DFT results

When the reaction [C4H9O3P]H* + Hf(MeCp)2Me(OMe) → [C4H9O3P]Hf(MeCp)2(OMe)* + CH4 (Hf(MeCp)2Me(OMe) = methoxo(methyl)bis(methylcyclopentadienyl)hafnium) at a full inhibitor layer of butylphosphonic acid (bound by BuPO3H2 + OH* → PC4H10O3* + H2O; 3.4 per nm²), less one molecule per cell, on amorphous SiO2 with 4.1 OH per nm² (1.45 nm² cell, gas at 10 Pa) is calculated with transition-state theory on HSE06-D3(BJ)//r²SCAN+rVV10 (remark: not checked against measurements; from a constrained structure, not a true saddle; one patch of a glass that a learned potential made; the slab has a lower form; the true top may be higher; with estimated vibrations), the Arrhenius activation energy of the reaction from the adsorbed state at 250 °C is 0.74 eV, the decadic logarithm of the rate coefficient in s⁻¹ for reaction out of the adsorbed state at 250 °C is 4.0, the base-10 logarithm of the reverse rate coefficient in s⁻¹ at 250 °C is -6.6 and the log10 of the reaction probability at 250 °C is -6.2.